Calculated properties

At the self-consistent phonons (a learned potential corrected by PBEsol, on DFT's structure as the potential relaxed it when warm) level, Cd4Mg7Ag2I18Br6 [P312] (temperature: 300) shows a static frequency of the softest superlattice mode at 300 K from SCPH using an interatomic potential corrected to PBEsol of 10 1/cm, a static ω_min of the cell-doubling modes (SCPH, 300 K, PBEsol-corrected potential) of 10 1/cm, a static frequency of the lowest zone-center optical phonon at 300 K (SCPH, PBEsol-corrected potential) of 13 1/cm, a static SCPH frequency of the lowest Γ-point optical mode (when that mode is polar) at 300 K with a PBEsol-corrected potential of 13 1/cm, a degree of anharmonicity at 300 K with zero-point vibrations included, from SCPH using a PBEsol-corrected machine-learning potential of 0.40 and a vibrational free energy at 300 K (SCPH, PBEsol-corrected ML potential) of -68.1 meV/atom.